DFT results

- Al4As3P in P-43m: LDA (remark: doubtful: it includes the strain energy of another functional's geometry) mixing energy relative to AlAs and AlP in the F-43m structure 4.849 meV atom⁻¹
- ordered AlAs0.5P0.5 in P-4m2: WC (remark: doubtful: it includes the strain energy of another functional's geometry) mixing energy relative to AlAs and AlP in the F-43m structure 6.616 meV atom⁻¹